B on a lattice site adjacent to a F interstitial in diamond-cubic Ge [Fd-3m] (Cs-symmetric defect with net charge 0, using measured cell parameters) was studied in HSE06 hybrid DFT, where its d(F–B) at the defect (64-atom host supercell, 1 k-point) equals 1.473 Å.